1. RbZnScSe₃ (rubidium zinc scandium selenide) (space group Cmcm): r2SCAN+rVV10 distance between the nearest zinc and selenium atoms 2.41 Å, distance between the nearest scandium and selenium atoms 2.73 Å, distance between the nearest rubidium and selenium atoms 3.42 Å
2. MgFeP (space group Pnma): r²SCAN distance between the nearest iron and phosphorus atoms 2.39 Å, distance between the nearest magnesium and phosphorus atoms 2.62 Å
3. RbCdAsF₆ (space group P312): r²SCAN distance between the nearest arsenic and fluorine atoms 2.06 Å, distance between the nearest cadmium and fluorine atoms 2.24 Å, distance between the nearest rubidium and fluorine atoms 2.84 Å
4. LaRhGeF (space group P4/nmm): r²SCAN distance between the nearest rhodium and germanium atoms 2.46 Å, distance between the nearest lanthanum and fluorine atoms 2.59 Å
5. Mn-Pd-Ga compound Mn₂Pd₃Ga (space group Cmmm): r²SCAN distance between the nearest palladium and gallium atoms 2.63 Å, distance between the nearest manganese and palladium atoms 2.67 Å
6. Rb₃(AsF₆)Cl₂ (space group C2/m): r²SCAN distance between the nearest arsenic and fluorine atoms 1.74 Å, distance between the nearest rubidium and fluorine atoms 3.01 Å, distance between the nearest rubidium and chlorine atoms 3.09 Å
7. Y-Pd-Zn compound Y₃PdZn₂ (space group P4/mmm): r²SCAN distance between the nearest yttrium and palladium atoms 3.04 Å, distance between the nearest yttrium and zinc atoms 3.06 Å
8. Ca-Mg-Pt compound CaMg₉Pt₂ (space group I4₁/amd): r²SCAN distance between the nearest magnesium and platinum atoms 2.77 Å, nearest-neighbour Mg–Mg distance 2.86 Å, distance between the nearest calcium and magnesium atoms 3.62 Å
9. La3Pd4Sn7 (space group C2/m): r²SCAN distance between the nearest palladium and tin atoms 2.65 Å, distance between the nearest lanthanum and palladium atoms 3.25 Å, distance between the nearest lanthanum and tin atoms 3.30 Å
10. NaMn₂VF₈ (sodium manganese vanadium fluoride) (space group Cmmm): r2SCAN+U distance between the nearest vanadium and fluorine atoms 1.92 Å, distance between the nearest manganese and fluorine atoms 2.08 Å, distance between the nearest sodium and fluorine atoms 2.16 Å
11. Sc-Ag compound Sc₃Ag₂ (space group I4/mmm): r²SCAN distance between the nearest scandium and silver atoms 2.94 Å
12. Sc₄AuSiC₂ (space group P-6m2): r²SCAN distance between the nearest scandium and carbon atoms 2.25 Å, distance between the nearest scandium and silicon atoms 2.88 Å, distance between the nearest scandium and gold atoms 2.92 Å
13. Na₃Tl₂InO₆ (sodium thallium indium oxide) (space group C2/m): r²SCAN distance between the nearest indium and oxygen atoms 2.21 Å, distance between the nearest thallium and oxygen atoms 2.30 Å, distance between the nearest sodium and oxygen atoms 2.42 Å
14. Cs₄OBrF (space group P2₁/m): r2SCAN+rVV10 distance between the nearest cesium and fluorine atoms 2.69 Å, distance between the nearest cesium and oxygen atoms 2.71 Å, distance between the nearest cesium and bromine atoms 3.62 Å
15. SrY₂S₃ (strontium yttrium sulfide) (space group P-3m1): r²SCAN distance between the nearest yttrium and sulfur atoms 2.75 Å, distance between the nearest strontium and sulfur atoms 2.95 Å
16. Ba6Sc2Ga4O15 (space group P2/c): r²SCAN distance between the nearest gallium and oxygen atoms 1.80 Å, distance between the nearest scandium and oxygen atoms 2.08 Å, distance between the nearest barium and oxygen atoms 2.51 Å
17. Sc₇Cl₁₀ (scandium chloride) (space group C2/m): r²SCAN distance between the nearest scandium and chlorine atoms 2.44 Å
18. Y-Mg-Au-In compound Y₃MgAu₃In₂ (space group Amm2): r²SCAN distance between the nearest magnesium and gold atoms 2.71 Å, distance between the nearest gold and indium atoms 2.84 Å, distance between the nearest yttrium and gold atoms 3.04 Å
19. La-Ni-In compound LaNiIn₆ (space group P4/mmm): r²SCAN nearest-neighbour In–In distance 2.71 Å, distance between the nearest nickel and indium atoms 2.72 Å, distance between the nearest lanthanum and indium atoms 3.52 Å
20. ordered Hf₀.₆₂₅Zr₀.₃₇₅ (space group Pmm2): r²SCAN nearest-neighbour Hf–Hf distance 3.13 Å, distance between the nearest hafnium and zirconium atoms 3.15 Å, nearest-neighbour Zr–Zr distance 3.16 Å
21. SrCa2BiP (space group P4/mmm): r2SCAN+rVV10 distance between the nearest calcium and phosphorus atoms 2.70 Å, distance between the nearest strontium and phosphorus atoms 2.86 Å, distance between the nearest strontium and bismuth atoms 3.82 Å
22. Mn-Nb-Al compound Mn₂NbAl (space group P4/mmm): r²SCAN distance between the nearest manganese and aluminum atoms 2.68 Å, distance between the nearest manganese and niobium atoms 2.68 Å
23. Ta-W-Mn compound Ta₃WMn₄ (space group Pmmm): r²SCAN distance between the nearest tungsten and manganese atoms 2.58 Å, distance between the nearest tantalum and manganese atoms 2.61 Å
24. WMoRh (space group I4mm): r²SCAN nearest-neighbour Mo–Mo distance 2.71 Å, nearest-neighbour Rh–Rh distance 2.71 Å, nearest-neighbour W–W distance 2.71 Å
25. TiV₂S₄ (titanium vanadium sulfide) (space group C2/m): r²SCAN distance between the nearest vanadium and sulfur atoms 2.40 Å, distance between the nearest titanium and sulfur atoms 2.41 Å
26. Sr-Ag-Zn compound Sr₃AgZn₃ (space group C2/m): r²SCAN nearest-neighbour Zn–Zn distance 2.59 Å, distance between the nearest silver and zinc atoms 2.72 Å, distance between the nearest strontium and zinc atoms 3.27 Å
27. CuAl2-type Zr₂Ni: r²SCAN nearest-neighbour Ni–Ni distance 2.62 Å, distance between the nearest zirconium and nickel atoms 2.75 Å
28. Hf-V-Rh compound Hf₂VRh (space group P4/mmm): r²SCAN distance between the nearest hafnium and rhodium atoms 2.83 Å, distance between the nearest hafnium and vanadium atoms 2.87 Å
29. Sr3Cu2O4Cl2 (space group I4/mmm): r2SCAN+U distance between the nearest copper and oxygen atoms 1.97 Å, distance between the nearest strontium and oxygen atoms 2.59 Å, distance between the nearest copper and chlorine atoms 2.88 Å
30. Pt5Ag2Zn (space group I4/mmm): r²SCAN nearest-neighbour Pt–Pt distance 2.71 Å, distance between the nearest platinum and zinc atoms 2.71 Å, nearest-neighbour Ag–Ag distance 2.80 Å
31. Ca-Cu compound CaCu₅ (space group R32): r²SCAN nearest-neighbour Cu–Cu distance 2.44 Å, distance between the nearest calcium and copper atoms 2.74 Å
32. Tl₄WF₆ (thallium tungsten fluoride) (space group P4/mnc): r2SCAN+U distance between the nearest tungsten and fluorine atoms 2.08 Å, distance between the nearest thallium and fluorine atoms 2.83 Å